Simulation summary

Task: estimate the GGA-PBEsol result for a neutral P monovacancy in Co₂P (I4/mmm, no. 139) (in-plane strain: +1.5% biaxial, plane: (001), cell size: 24 atoms, μ_Co at the Co-rich limit).
Answer: ΔE_f 4.4 eV